When Ni_Ti in rutile TiO₂ (space group P4₂/mnm, No. 136) (charge -1, spin 1/2, about C2h symmetry, nucleus: Ti with 6 O at 1.86 to 2.01 Å, 3.53 Å from the atom with the most spin, mean of 4 alike) is calculated with PBEsol on HSE06 geometries (remark: hardly checked against measurements for such a metal), the ⁴⁷Ti isotropic hyperfine coupling constant is 0.93 MHz and the dipolar hyperfine constant T for ⁴⁷Ti (A∥ = a_iso + 2T) is 0.53 MHz.
When the (Ti_Si–Fᵢ) defect complex in 4H-SiC (4H polytype, charge 0, spin 1/2, on the quasi-cubic site of Si, about Cs symmetry, nucleus: Ti with 1 F at 1.87 Å, 4 C at 1.99 to 2.20 Å and 3 Si at 2.53 to 2.58 Å, part of the defect and with the most spin) is calculated with PBEsol on HSE06 geometries (remark: transition-metal guests' couplings missed their lab check; this charge is never the stable one; much of the isotropic part may be the PAW potential's error; the orbital term is left out, and may be large), the ⁴⁷Ti isotropic hyperfine coupling constant is 16.6 MHz.
When F on O's site next to Ti on Hf's site in HfO2 (space group Pca21) (charge -1, spin 1, on the O site with 3 Hf at a mean 2.10 Å, about C1 symmetry, nucleus: Ti with 6 O at 2.16 to 2.39 Å and 1 F at 2.20 Å, part of the defect and with the most spin) is calculated with PBEsol on HSE06 geometries (remark: transition-metal guests' couplings missed their lab check; much of the isotropic part may be the PAW potential's error; the electron may be partly the host's own; the orbital term is left out, and may be large), the ⁴⁷Ti isotropic hyperfine coupling constant is 31.3 MHz.